First-principles data

Compound  Space group  Theory  G [GPa]  E-modulus [GPa]
C2TaTi  P4/mmm, No. 123  r2SCAN  229  550
O6PbTeV  P-31c, No. 163  r²SCAN+U  45  117
La2O5Re  I4/m, No. 87  r2SCAN  61  160
beta-Nb2C  P-31m  r2SCAN  126  323
Ba2BiSb2  Immm, No. 71  r²SCAN+rVV10  19  50
AlAuLa  Pnma, No. 62  r2SCAN  23  61
Bi2O12S3  C2/c, No. 15  r²SCAN+rVV10  30  76
In6WO12  R-3  r²SCAN+rVV10  70  186